Computed values

Compound & Symmetry & Method & Result \\
\hline
Li3CeBi2 & P-3m1 & r2SCAN shifted to the HSE06 gap & calculated onset above band gap 0.62 eV; onset of direct absorption at 10 per μm 1.24 eV; direct absorption at 589 nm 45 per μm; efficiency of an ideal solar cell 0.5 μm thick by direct absorption 7.6 % \\
BaMgSnTe₃ & P2₁/m & r2SCAN+rVV10 & energy above hull 62 meV/atom; cohesive energy 3.59 eV/atom; density 4.99 g/cm³; formation energy with spin-orbit coupling -1.073 eV/atom \\
BaCoGa₄ & Pmma & DFT (r2SCAN) & states at the Fermi level per eV per atom of its element (Ba 5d) 0.32; states at the Fermi level per eV per atom of its element (Co 3d) 0.81; states at the Fermi level per eV per atom of its element (Ga 4s) 0.034; states at the Fermi level per eV per atom of its element (Ga 4p) 0.27 \\
Ba₃LaAg₄ & P4/mmm & DFT (r2SCAN) & electrons per atom (filled shells, Ag 4d) 9.9; band centre from the Fermi level (filled shells, Ag 4d) -4.96 eV \\
LiPuAs₂ & Pm & DFT (r2SCAN) & magnetisation 0.001 T; spin polarisation at Fermi level 0.0 % \\
K2GeSeS2 & C2/m & r2SCAN+rVV10 shifted to the HSE06 gap & refractive index at long wavelengths 2.02; electronic permittivity 4.07; refractive index at 589 nm 2.10; birefringence at long wavelengths 0.166; birefringence at 589 nm 0.198; Abbe number 17 \\
K₃Hg₂IrO₆ & C2/m & DFT (r2SCAN) & nearest neighbours (Ir–O) 1.96 Å; nearest neighbours (Hg–O) 2.37 Å; nearest neighbours (K–O) 2.62 Å \\
Ba₂CaO₂I₂ & I4/mmm & r2SCAN+rVV10 & volume 27 Å³/atom \\